Simulation summary

## Mo3S2Se2Te2 (P3m1)
rVV10 results
lowest optical phonon at the zone centre (negative if imaginary): 14.95 cm⁻¹